DFT results

Task: estimate the HSE06 hybrid DFT result for BeZnTe2 in R3m.
Answer: theoretical bandgap 2.63 eV

Q: What does rVV10 give for MgSnO2 in I4mm?
A: The theoretical bandgap is 1.74 eV.

Q: What does N12 give for Mg2CdZnO4 in R-3m?
A: The theoretical bandgap is 2.05 eV.

Q: What does HSE06 hybrid DFT give for Sc4Au3In in R-3m?
A: The theoretical bandgap is 0.00 eV.

Task: estimate the CAM-B3LYP result for KSrBiBr6 in P312.
Answer: theoretical bandgap 7.10 eV

Q: What does mTASK give for ScGa2AlN4 in P-42m?
A: The theoretical bandgap is 3.64 eV.

Q: What does HSE06 hybrid DFT give for HfZr3Pd8 in Immm?
A: The theoretical bandgap is 0.00 eV.

Q: What does HSE06+D3(BJ) give for ZrSn3S7Se in P3m1?
A: The theoretical bandgap is 1.25 eV.

Task: estimate the M08-HX result for AlSi3C3N in Pm.
Answer: theoretical bandgap 6.02 eV

Experimentally, SrSe (NaCl type, Fm-3m) has a band gap of 3.81 eV (single crystal, 2 K, indirect, X conduction band to Γ valence band).
Task: estimate the GW (G0W0@HSE06) result for SrSe in R3m.
Answer: theoretical bandgap 3.95 eV

Q: What does DD-PBE0 give for RbNaS in P4/nmm?
A: The theoretical bandgap is 4.22 eV.

Task: estimate the PBEsol+D3(BJ) result for Na8SeO3 in Pm-3m.
Answer: theoretical bandgap 1.61 eV

Q: What does TPSSh give for ordered Sn0.2Si0.8C in P3m1?
A: The theoretical bandgap is 1.13 eV.

Task: estimate the CAM-B3LYP result for SrPdCl6 in R-3.
Answer: theoretical bandgap 5.44 eV

Q: What does rVV10 give for ordered GaTe0.5S0.5 in P6_3mc?
A: The theoretical bandgap is 0.49 eV.

Q: What does HSE06 hybrid DFT give for Na2GaAlO4 in I-4?
A: The theoretical bandgap is 5.24 eV.